DFT results

Q: What does r2SCAN give for Cu6Zn8Si in R-3?
A: The energy of formation is -0.04 eV per atom.

Task: estimate the r2SCAN result for Pt2Mo-type Ni₂V.
Answer: reflectance (450 nm) 68 %, reflectance (550 nm) 64 %, reflectance (633 nm) 59 % and reflectance (650 nm) 59 %

Task: estimate the r2SCAN result for RhBaP in Cmce, #64.
Answer: permittivity at 633 nm (ε1) -0.99 and permittivity at 633 nm (ε2) 8.1

Q: What does r2SCAN give for ordered SrCu₂Sn₁.₅Ge₀.₅ in P-4m2, #115?
A: The permittivity at 633 nm (ε1) is -7.9 and the permittivity at 633 nm (ε2) is 8.6.